Formula  Space group  System  Method  Remark  Surface energy per unit area [J m⁻²]
intermetallic Hf3IrAu2Al3(10-10) surface  P-62m, No. 189  thickness t = 17.3 Å  PBEsol  -  2.1
intermetallic FePd5Cu6(001) surface  Immm, No. 71  thickness t = 17.2 Å  r2SCAN  doubtful: it includes the strain energy of another functional's geometry  1.6
Cd2PbSTe2(11-20) surface  P3m1, No. 156  thickness t = 11.7 Å  PBEsol  -  0.2
intermetallic Ti2NbMo3(010) surface  Amm2, No. 38  thickness t = 8.7 Å  LDA  doubtful: it includes the strain energy of another functional's geometry  2.8
intermetallic CaMgCu(100) surface  Pbcm, No. 57  thickness t = 17.1 Å  PBEsol  -  0.7
TaO2 (tantalum oxide)  P21/c, No. 14  (010) slab, thickness t = 4.8 Å  optB88-vdW  doubtful: it includes the strain energy of another functional's geometry  1.6
trigonal Na3InCl6  P-31c  (0001) surface, 12.4 Å film  HSE12s  doubtful: it includes the strain energy of another functional's geometry  0.1
intermetallic NiAu4Ag(110) surface  P4/mmm, No. 123  thickness t = 8.1 Å  HSE06  doubtful: it includes the strain energy of another functional's geometry  1.1
WP4 (tungsten phosphide)  C2/c, No. 15  (001) slab, thickness t = 5.4 Å  r2SCAN  -  1.1
AlAs2In2Sb(010) surface  Cm, No. 8  thickness t = 4.3 Å  LDA  doubtful: it includes the strain energy of another functional's geometry  0.5
intermetallic CaZn(110) surface  Pm-3m, No. 221  thickness t = 10.2 Å  rev-vdW-DF2  doubtful: it includes the strain energy of another functional's geometry  0.8
AgInHfS3 (silver indium hafnium sulfide)  Cmcm, No. 63  (110) slab, thickness t = 3.5 Å  BLYP  doubtful: it includes the strain energy of another functional's geometry  0.6
intermetallic SrCa2Ga2(100) surface  I4/mmm, No. 139  thickness t = 12.1 Å  HSEsol  doubtful: it includes the strain energy of another functional's geometry  0.6
intermetallic Ta2Ru(001) surface  I4/mmm, No. 139  thickness t = 4.8 Å  HSE06  doubtful: it includes the strain energy of another functional's geometry  3.9
Co2Pt2Ni3  R3m  (11-20) surface, 6.5 Å film  PBEsol  -  2.4
intermetallic Ti2VIr3(110) surface  P4/mmm, No. 123  thickness t = 8.0 Å  LDA  doubtful: it includes the strain energy of another functional's geometry  3.0
AgAl3  P4/nmm  (110) surface, 8.1 Å film  PBEsol  -  1.1
LaPdSi (lanthanum palladium silicide)  I41md, No. 109  (100) slab, thickness t = 8.5 Å  r2SCAN+D3(BJ)-ATM  -  1.5
NaRuPb2O6 (sodium ruthenium lead oxide)  P21/c, No. 14  (001) slab, thickness t = 12.1 Å  PBEsol  -  0.6
LaRh4Sn6  I-42m  (001) surface, 14.4 Å film  mBEEF  doubtful: it includes the strain energy of another functional's geometry  1.1
Mg2V2O7 (magnesium vanadium oxide)  C2/m, No. 12  (110) slab, thickness t = 10.1 Å  MS1  doubtful: it includes the strain energy of another functional's geometry  0.5
intermetallic Pt2NiCuAl6(11-20) surface  P3m1, No. 156  thickness t = 8.3 Å  r2SCAN  -  1.5
Ca2PN3  Cmce  (001) surface, 16.8 Å film  PBEsol  -  1.2
Ge2MoPt2Si(110) surface  Pmc21, No. 26  thickness t = 9.9 Å  r2SCAN  -  1.8
In4GaAsSb4  Imm2  (010) surface, 9.0 Å film  HISS  doubtful: it includes the strain energy of another functional's geometry  0.5
intermetallic MnFe4Ni(010) surface  Amm2, No. 38  thickness t = 8.5 Å  HSE06  doubtful: it includes the strain energy of another functional's geometry  1.8
CdSn4Te5  I4/m  (100) surface, 9.8 Å film  MS1  doubtful: it includes the strain energy of another functional's geometry  0.2
Ti2CrRh  P4/mmm  (110) surface, 4.2 Å film  PET-OMat-S (machine-learned potential)  -  2.1
NiBiTe  P3m1  (11-20) surface, 16.0 Å film  PBEsol  -  0.8
La3NiIn3Ge2 (lanthanum nickel indium germanide)  P-62m, No. 189  (10-10) slab, thickness t = 12.9 Å  optPBE-vdW  doubtful: it includes the strain energy of another functional's geometry  0.9
LaCoO3 (lanthanum cobalt oxide)  Pnma, No. 62  (100) slab, thickness t = 5.3 Å  PBEsol  -  1.2
NbWGe4 (niobium tungsten germanide)  C2/m, No. 12  (110) slab, thickness t = 12.4 Å  PBEsol  -  1.9